When the Sc₂Rh₃Zn(11-20) surface in P-3m1 is calculated with r2SCAN, the surface energy σ is 1.9 J/m².